First-principles data

| Compound | Symmetry | Functional | Calculated bandgap energy [eV] | measured |
|---|---|---|---|---|
| ZrSiO4 | P-4m2 | DFT (LDA) | 2.1 | ZrSiO4 (amorphous): band gap = 6.0 eV |